First-principles data

| crystal | case | method | IP [eV] |
|---|---|---|---|
| Sb₂S₃ | two-dimensional crystal, under an in-plane biaxial strain of +2.4% | DFT-r2SCAN | 5.9 |